Calculated properties

| Crystal | Space group | System | Theory | Remark | Result |
|---|---|---|---|---|---|
| Al<sub>2</sub>PdPt<sub>8</sub>(001) surface | C2/m, no. 12 | 17.8 Å slab | GGA-PBEsol | - | electron work function 5.00 eV |
| CdGa<sub>4</sub>O<sub>7</sub> | C2/c, no. 15 | Hg<sub>Ga</sub> center (site 2 of 2), 1 of 8 replaced | GGA-PBEsol | - | net spin magnetic moment per cell 1 μ_B; maximum local spin moment 0.325 μ_B |
| WAl | - | (001) film, about 11 Å thick | LDA | - | electron work function 4.28 eV |
| Pb<sub>4</sub>SSnTe<sub>4</sub> | Cm, no. 8 | Sb<sub>Te</sub> center (site 4 of 4), 1 of 12 replaced | rVV10 | - | energy of substitution 1.23 eV |
| La<sub>4</sub>PtSSeTe | Imma, no. 74 | - | r²SCAN+SOC | - | average DOS within approximately ±0.4 eV of the Fermi level 0.672 states/eV per atom |
| ClH<sub>2</sub>La | - | two-dimensional structure | HSE12s | - | calculated widest DOS gap near the Fermi level E<sub>F</sub> 3.168 eV; calculated ε(lowest unoccupied) − ε(highest occupied) 3.168 eV |
| Ba<sub>6</sub>FO<sub>5</sub> | C2/m, no. 12 | As<sub>O</sub> center (site 2 of 3), 1 of 15 replaced | GGA-PBEsol | - | average DOS within approximately ±0.4 eV of the Fermi level 0.156 states/eV per atom |
| Al<sub>5</sub>CoNiRu<sub>3</sub> | P4mm, no. 99 | - | r²SCAN | - | calculated energy band gap 0.00 eV |
| Ba<sub>2</sub>NiP<sub>8</sub>Pd<sub>3</sub> | P-4m2, no. 115 | - | HSE06 | - | average DOS within approximately ±0.4 eV of the Fermi level 0.226 states/eV per atom; largest normal-mode wavenumber at the simulation cell's Brillouin-zone center 497.1 cm^-1; ΔH<sub>mix</sub> relative to BaPd<sub>2</sub>P<sub>4</sub> (I4/mmm) and BaNi<sub>2</sub>P<sub>4</sub> (I4/mmm) 9.079 meV per atom |
| Hg<sub>7</sub>Se<sub>2</sub>Te<sub>5</sub> | Cm, no. 8 | S<sub>Se</sub> center (site 1 of 2), 1 of 6 replaced | MS0 | - | calculated ε(lowest unoccupied) − ε(highest occupied) 0.000 eV |
| ordered Zr<sub>0.8</sub>Ti<sub>0.2</sub>C | I4/mmm, no. 139 | - | r²SCAN | - | ΔH<sub>f</sub> -1.01 eV atom⁻¹ |
| Al<sub>2</sub>CuGaHf<sub>3</sub>Rh<sub>2</sub> | Cm, no. 8 | neutral V<sub>Hf</sub> center (site 2 of 2), 27-atom cell, μ<sub>i</sub> = μ<sub>i</sub>(pure element) | WC | doubtful: it includes the strain energy of another functional's geometry | E<sub>f</sub> 3.43 eV |
| orthorhombic LaO<sub>4</sub>Ta | - | Pt<sub>Ta</sub> center, 1 of 4 replaced | GGA-PBEsol | - | calculated widest DOS gap near the Fermi level E<sub>F</sub> 1.755 eV; calculated ε(lowest unoccupied) − ε(highest occupied) 0.000 eV |
| AlGa<sub>3</sub>In<sub>2</sub>N<sub>6</sub> | R3, no. 146 | O<sub>N</sub> center (site 4 of 4), 1 of 12 replaced | HSE06 | - | calculated widest DOS gap near the Fermi level E<sub>F</sub> 1.655 eV; calculated ε(lowest unoccupied) − ε(highest occupied) 0.000 eV |
| Co<sub>4</sub>Ni<sub>4</sub>Pt<sub>5</sub> | I4/m, no. 87 | - | GGA-PBEsol | without LO-TO splitting | highest Γ-point phonon frequency 267 cm^-1 |
| NaRuF6 | R-3 | Rh substituting for Ru, 1 in 4 | GGA-PBEsol | - | net spin magnetic moment per cell 11 μ_B; maximum local spin moment 1.525 μ_B |